Compound & Space group & Case & Functional & Remark & Result & measured \\
\hline
ScSiSe$_3$ & R-3, #148 & nanosheet, layer count 2 & DFT-LDA & - & mean electron effective mass 0.66 electron masses & - \\
In$_2$PSb & Cm, #8 & (010) slab, film 10.9 angstroms in thickness & r2SCAN meta-GGA & - & ionization potential 5.03 eV & - \\
AuGaSe2 & P42/m & neutral Au-on-Se antisite, 32-atom cell & DFT (PBEsol) & doubtful: the moment doesn't fit the electron count, so bands are partly filled on this k-mesh & theoretical widest gap near the Fermi level 1.268 eV; theoretical gap between filled and empty levels 0.000 eV & - \\
silicon monosulfide & Cmc2$_1$, #36 & nanosheet, number of layers: 1 & HISS & - & theoretical band gap 1.37 eV & - \\
ZrTi$_2$Pt$_2$NiGe$_3$ & Cm, #8 & - & r2SCAN meta-GGA & - & mean electron effective mass 1.20 electron masses & - \\
chalcopyrite cadmium tin phosphide & I-42d, #122 & substitutional Ti on the Sn site, 1 out of 8 & DFT (PBEsol) & - & theoretical widest gap near the Fermi level 0.769 eV; theoretical gap between filled and empty levels 0.769 eV & undoped CdSnP2 (chalcopyrite, I-42d): band gap = 1.15 eV \\
Ag$_3$Te & C2/m, #12 & - & r2SCAN meta-GGA & - & density of states within about 0.4 eV of the Fermi level 0.201 states/eV per atom & - \\
ZnGeSbP & I2$_1$2$_1$2$_1$, #24 & - & HSE06 hybrid DFT & doubtful & mean electron effective mass 0.08 electron masses & - \\
Nb$_5$S$_2$ & I4/mmm, #139 & (110) slab, film 11.8 angstroms in thickness & DFT (PBEsol) & - & theoretical band gap 0.00 eV & - \\
YPt$_4$Ga$_2$Al & R-3m, #166 & substitutional In on the Al site, 1 out of 4 & DFT-LDA & doubtful: it includes the strain energy of another functional's geometry & substitution energy 2.13 eV & - \\
Sc4Rh3Cu & P4/mmm & (110) surface, 4.5 Å film & HSE06 hybrid DFT & - & theoretical band gap 0.00 eV & - \\
CaNiO$_3$ & R-3c, #167 & (11-20) slab, film 5.3 angstroms in thickness & r2SCAN meta-GGA & - & surface energy 0.99 J/m² & - \\
HfZrN2O & I4mm & - & r2SCAN meta-GGA & doubtful & hole mass (harmonic mean over directions) 0.600 m_e & - \\
ScZr$_2$Bi & Cmcm, #63 & (001) slab, film 8.5 angstroms in thickness & BEEF-vdW & - & density of states within about 0.2 eV of the Fermi level 1.233 states/eV per atom & - \\
LaIrAl2 & R3m & (11-20) surface, 8.7 Å film & vdW-DF3-opt2 & - & density of states within about 0.2 eV of the Fermi level 0.556 states/eV per atom & - \\
In$_7$AlP$_4$As$_4$ & Pm, #6 & - & DD-r2SCANH & - & theoretical widest gap near the Fermi level 1.142 eV; theoretical gap between filled and empty levels 1.142 eV & - \\